neutral S atom interacting with a neutral Br atom in vacuum, lowest electronic state found, head-on collision, by centre-of-mass energy
functional: scalar-relativistic PBE0
remark: not checked against measurements
minimum interatomic separation R$_{min}$ in a collision at 1000 eV: 0.519 Å
minimum interatomic separation R$_{min}$ in a collision at 3000 eV: 0.3429 Å

neutral Ga atom interacting with a neutral Nb atom in vacuum, lowest electronic state found, head-on collision, by centre-of-mass energy
functional: scalar-relativistic LDA
remark: not checked against measurements
minimum interatomic separation R$_{min}$ in a collision at 1 eV: 1.865 Å
minimum interatomic separation R$_{min}$ in a collision at 3 eV: 1.759 Å
minimum interatomic separation R$_{min}$ in a collision at 10 eV: 1.571 Å
minimum interatomic separation R$_{min}$ in a collision at 30 eV: 1.343 Å
minimum interatomic separation R$_{min}$ in a collision at 100 eV: 1.072 Å
minimum interatomic separation R$_{min}$ in a collision at 300 eV: 0.831 Å

an isolated pair of neutral H and Co atoms, lowest electronic state found, head-on collision, by centre-of-mass energy
functional: scalar-relativistic ωB97M-V
remark: not checked against measurements
minimum interatomic separation R$_{min}$ in a collision at 1 eV: 1.032 Å
minimum interatomic separation R$_{min}$ in a collision at 3 eV: 0.953 Å
minimum interatomic separation R$_{min}$ in a collision at 10 eV: 0.791 Å
minimum interatomic separation R$_{min}$ in a collision at 30 eV: 0.609 Å
minimum interatomic separation R$_{min}$ in a collision at 100 eV: 0.4226 Å
minimum interatomic separation R$_{min}$ in a collision at 300 eV: 0.2818 Å

neutral Mn atom interacting with a neutral Sr atom in vacuum, lowest electronic state found, head-on collision, by centre-of-mass energy
functional: scalar-relativistic r²SCAN
remark: not checked against measurements
minimum interatomic separation R$_{min}$ in a collision at 1000 eV: 0.578 Å
minimum interatomic separation R$_{min}$ in a collision at 3000 eV: 0.3994 Å

neutral O atom interacting with a neutral S atom in vacuum, lowest electronic state found, head-on collision, by centre-of-mass energy
functional: scalar-relativistic ωB97M-V
remark: not checked against measurements
minimum interatomic separation R$_{min}$ in a collision at 1 eV: 1.144 Å
minimum interatomic separation R$_{min}$ in a collision at 3 eV: 1.113 Å
minimum interatomic separation R$_{min}$ in a collision at 10 eV: 1.034 Å
minimum interatomic separation R$_{min}$ in a collision at 30 eV: 0.912 Å
minimum interatomic separation R$_{min}$ in a collision at 100 eV: 0.736 Å
minimum interatomic separation R$_{min}$ in a collision at 300 eV: 0.528 Å

an isolated pair of neutral Cr and Rb atoms, lowest electronic state found, head-on collision, by centre-of-mass energy
functional: scalar-relativistic LDA
remark: not checked against measurements
minimum interatomic separation R$_{min}$ in a collision at 1000 eV: 0.569 Å
minimum interatomic separation R$_{min}$ in a collision at 3000 eV: 0.3925 Å

neutral Ti atom interacting with a neutral Cs atom in vacuum, lowest electronic state found, head-on collision, by centre-of-mass energy
functional: scalar-relativistic MP2
remark: not checked against measurements
minimum interatomic separation R$_{min}$ in a collision at 3 eV: 2.113 Å
minimum interatomic separation R$_{min}$ in a collision at 10 eV: 1.778 Å
minimum interatomic separation R$_{min}$ in a collision at 30 eV: 1.478 Å
minimum interatomic separation R$_{min}$ in a collision at 100 eV: 1.154 Å
minimum interatomic separation R$_{min}$ in a collision at 300 eV: 0.878 Å
minimum interatomic separation R$_{min}$ in a collision at 1000 eV: 0.616 Å

an isolated pair of neutral Zr and Os atoms, lowest electronic state found, head-on collision, by centre-of-mass energy
functional: scalar-relativistic r²SCAN
remark: not checked against measurements
minimum interatomic separation R$_{min}$ in a collision at 300 eV: 0.942 Å
minimum interatomic separation R$_{min}$ in a collision at 1000 eV: 0.711 Å
minimum interatomic separation R$_{min}$ in a collision at 3000 eV: 0.522 Å

neutral O atom interacting with a neutral Sb atom in vacuum, lowest electronic state found, head-on collision, by centre-of-mass energy
functional: scalar-relativistic Hartree-Fock
remark: not checked against measurements
minimum interatomic separation R$_{min}$ in a collision at 1 eV: 1.579 Å
minimum interatomic separation R$_{min}$ in a collision at 3 eV: 1.491 Å
minimum interatomic separation R$_{min}$ in a collision at 10 eV: 1.345 Å
minimum interatomic separation R$_{min}$ in a collision at 30 eV: 1.169 Å
minimum interatomic separation R$_{min}$ in a collision at 100 eV: 0.927 Å
minimum interatomic separation R$_{min}$ in a collision at 300 eV: 0.688 Å

neutral Mn atom interacting with a neutral I atom in vacuum, lowest electronic state found, head-on collision, by centre-of-mass energy
functional: scalar-relativistic PBE0
remark: not checked against measurements
minimum interatomic separation R$_{min}$ in a collision at 1000 eV: 0.619 Å
minimum interatomic separation R$_{min}$ in a collision at 3000 eV: 0.4421 Å

pair of neutral S atoms in vacuum, lowest electronic state found, head-on collision, by centre-of-mass energy
functional: scalar-relativistic CCSD(T)
remark: not checked against measurements
minimum interatomic separation R$_{min}$ in a collision at 1000 eV: 0.4287 Å
minimum interatomic separation R$_{min}$ in a collision at 3000 eV: 0.2637 Å

an isolated pair of neutral N and In atoms, lowest electronic state found, head-on collision, by centre-of-mass energy
functional: scalar-relativistic LDA
remark: not checked against measurements
minimum interatomic separation R$_{min}$ in a collision at 1 eV: 1.514 Å
minimum interatomic separation R$_{min}$ in a collision at 3 eV: 1.439 Å
minimum interatomic separation R$_{min}$ in a collision at 10 eV: 1.292 Å
minimum interatomic separation R$_{min}$ in a collision at 30 eV: 1.100 Å
minimum interatomic separation R$_{min}$ in a collision at 100 eV: 0.857 Å
minimum interatomic separation R$_{min}$ in a collision at 300 eV: 0.647 Å

neutral Ar atom interacting with a neutral I atom in vacuum, lowest electronic state found, head-on collision, by centre-of-mass energy
functional: scalar-relativistic MP2
remark: not checked against measurements
minimum interatomic separation R$_{min}$ in a collision at 1 eV: 2.500 Å
minimum interatomic separation R$_{min}$ in a collision at 3 eV: 2.188 Å
minimum interatomic separation R$_{min}$ in a collision at 10 eV: 1.825 Å
minimum interatomic separation R$_{min}$ in a collision at 30 eV: 1.490 Å
minimum interatomic separation R$_{min}$ in a collision at 100 eV: 1.162 Å
minimum interatomic separation R$_{min}$ in a collision at 300 eV: 0.863 Å

neutral Ga atom interacting with a neutral Br atom in vacuum, lowest electronic state found, head-on collision, by centre-of-mass energy
functional: scalar-relativistic Hartree-Fock
remark: not checked against measurements
minimum interatomic separation R$_{min}$ in a collision at 1 eV: 1.783 Å
minimum interatomic separation R$_{min}$ in a collision at 3 eV: 1.703 Å
minimum interatomic separation R$_{min}$ in a collision at 10 eV: 1.537 Å
minimum interatomic separation R$_{min}$ in a collision at 30 eV: 1.315 Å
minimum interatomic separation R$_{min}$ in a collision at 100 eV: 1.037 Å
minimum interatomic separation R$_{min}$ in a collision at 300 eV: 0.810 Å

neutral Al atom interacting with a neutral Nb atom in vacuum, lowest electronic state found, head-on collision, by centre-of-mass energy
functional: scalar-relativistic PBE0
remark: not checked against measurements
minimum interatomic separation R$_{min}$ in a collision at 1000 eV: 0.510 Å
minimum interatomic separation R$_{min}$ in a collision at 3000 eV: 0.3366 Å

neutral Sr atom interacting with a neutral Ta atom in vacuum, lowest electronic state found, head-on collision, by centre-of-mass energy
functional: scalar-relativistic MP2
remark: not checked against measurements; lacks spin-orbit coupling, which matters here
minimum interatomic separation R$_{min}$ in a collision at 3 eV: 1.999 Å
minimum interatomic separation R$_{min}$ in a collision at 10 eV: 1.726 Å
minimum interatomic separation R$_{min}$ in a collision at 30 eV: 1.470 Å
minimum interatomic separation R$_{min}$ in a collision at 100 eV: 1.183 Å

neutral C atom interacting with a neutral Pt atom in vacuum, lowest electronic state found, head-on collision, by centre-of-mass energy
functional: scalar-relativistic CCSD(T)
remark: not checked against measurements; lacks spin-orbit coupling, which matters here
minimum interatomic separation R$_{min}$ in a collision at 1 eV: 1.284 Å
minimum interatomic separation R$_{min}$ in a collision at 3 eV: 1.251 Å
minimum interatomic separation R$_{min}$ in a collision at 10 eV: 1.167 Å
minimum interatomic separation R$_{min}$ in a collision at 30 eV: 1.032 Å
minimum interatomic separation R$_{min}$ in a collision at 100 eV: 0.839 Å

neutral Cd atom interacting with a neutral W atom in vacuum, lowest electronic state found, head-on collision, by centre-of-mass energy
functional: scalar-relativistic LDA
remark: not checked against measurements; lacks spin-orbit coupling, which matters here
minimum interatomic separation R$_{min}$ in a collision at 1 eV: 2.158 Å
minimum interatomic separation R$_{min}$ in a collision at 3 eV: 2.013 Å
minimum interatomic separation R$_{min}$ in a collision at 10 eV: 1.770 Å
minimum interatomic separation R$_{min}$ in a collision at 30 eV: 1.506 Å
minimum interatomic separation R$_{min}$ in a collision at 100 eV: 1.215 Å

neutral Ir atom interacting with a neutral Tl atom in vacuum, lowest electronic state found, head-on collision, by centre-of-mass energy
functional: scalar-relativistic MP2
remark: not checked against measurements
minimum interatomic separation R$_{min}$ in a collision at 300 eV: 1.042 Å

an isolated pair of neutral He and Xe atoms, lowest electronic state found, head-on collision, by centre-of-mass energy
functional: scalar-relativistic PBE0
remark: the same calculation in r2SCAN missed its lab check on noble gases' repulsion below 80 eV
minimum interatomic separation R$_{min}$ in a collision at 1000 eV: 0.2926 Å
minimum interatomic separation R$_{min}$ in a collision at 3000 eV: 0.1683 Å

neutral Mn atom interacting with a neutral Zn atom in vacuum, lowest electronic state found, head-on collision, by centre-of-mass energy
functional: scalar-relativistic ωB97M-V
remark: not checked against measurements
minimum interatomic separation R$_{min}$ in a collision at 1 eV: 2.268 Å
minimum interatomic separation R$_{min}$ in a collision at 3 eV: 1.928 Å
minimum interatomic separation R$_{min}$ in a collision at 10 eV: 1.558 Å
minimum interatomic separation R$_{min}$ in a collision at 30 eV: 1.265 Å
minimum interatomic separation R$_{min}$ in a collision at 100 eV: 0.976 Å
minimum interatomic separation R$_{min}$ in a collision at 300 eV: 0.740 Å

an isolated pair of neutral Ne and Si atoms, lowest electronic state found, head-on collision, by centre-of-mass energy
functional: scalar-relativistic ωB97M-V
remark: not checked against measurements
minimum interatomic separation R$_{min}$ in a collision at 1000 eV: 0.3416 Å
minimum interatomic separation R$_{min}$ in a collision at 3000 eV: 0.2086 Å

neutral Be atom interacting with a neutral Y atom in vacuum, lowest electronic state found, head-on collision, by centre-of-mass energy
functional: scalar-relativistic CCSD(T)
remark: not checked against measurements
minimum interatomic separation R$_{min}$ in a collision at 1 eV: 2.045 Å
minimum interatomic separation R$_{min}$ in a collision at 30 eV: 1.066 Å
minimum interatomic separation R$_{min}$ in a collision at 100 eV: 0.782 Å
minimum interatomic separation R$_{min}$ in a collision at 300 eV: 0.544 Å
minimum interatomic separation R$_{min}$ in a collision at 1000 eV: 0.3472 Å
minimum interatomic separation R$_{min}$ in a collision at 3000 eV: 0.2035 Å

an isolated pair of neutral Ni and Hg atoms, lowest electronic state found, head-on collision, by centre-of-mass energy
functional: scalar-relativistic MP2
remark: not checked against measurements; less sure, as one determinant describes the pair poorly
minimum interatomic separation R$_{min}$ in a collision at 3 eV: 1.891 Å
minimum interatomic separation R$_{min}$ in a collision at 10 eV: 1.640 Å